Within harmonic transition-state theory on RPBE//rev-vdW-DF2, the surface reaction HCHO* → CH2* + O* on the (111) face of iridium at an initial methylcyclopentadienyl (MeCp) coverage of 1.9 nm⁻² (1.61 nm² cell) is found to have a log10 of the rate constant of the forward reaction in s⁻¹ at 200 °C of 1.8, a log10 of the rate constant of the forward reaction in s⁻¹ at 300 °C of 3.8 and a log10 of the rate constant of the forward reaction in s⁻¹ at 400 °C of 5.2.
decomposition of adsorbed CHCN to adsorbed CH and adsorbed CN on Al/Ru-terminated RuAl(110) was studied in harmonic transition-state theory on optB88-vdW//rev-vdW-DF2 (remark: the same calculation in rev-vdW-DF2 missed its lab check on barriers), where its log10 of the rate constant of the forward reaction in s⁻¹ at 200 °C equals 8.2, its log10 of the rate constant of the forward reaction in s⁻¹ at 300 °C equals 9.1, its log10 of the rate constant of the forward reaction in s⁻¹ at 400 °C equals 9.7 and its log10 of the reverse reaction rate per site in s⁻¹ at unit coverages and 300 °C equals 0.9.
Within harmonic transition-state theory on rev-vdW-DF2, the reaction Zr(CH3)Br3* + H* → ZrBr3* + CH4* on Al-terminated D023-ZrAl3(110) (remark: this method missed its lab check on barriers) is found to have a log10 k_fwd (s⁻¹ per site, unit coverages) at 200 °C of 2.6, a log10 k_fwd (s⁻¹ per site, unit coverages) at 300 °C of 4.5, a log10 k_fwd (s⁻¹ per site, unit coverages) at 400 °C of 5.8 and a log10 of the reverse reaction rate per site in s⁻¹ at unit coverages and 300 °C of 4.7.
Within harmonic transition-state theory on r²SCAN+rVV10//rev-vdW-DF2, the reaction SiN(C(CH3)(NCH3))(CH3)* → Me-amd* + Si* on Ni/Si-terminated NiSi(010) (axes b < a < c) (Me-amd: N,N'-dimethylacetamidinate) (remark: the same calculation in rev-vdW-DF2 missed its lab check on barriers) is found to have a log10 of the rate constant of the forward reaction in s⁻¹ at 200 °C of 8.2, a log10 of the rate constant of the forward reaction in s⁻¹ at 300 °C of 8.9, a log10 of the rate constant of the forward reaction in s⁻¹ at 400 °C of 9.5 and a log10 of the reverse reaction rate per site in s⁻¹ at unit coverages and 300 °C of 4.2.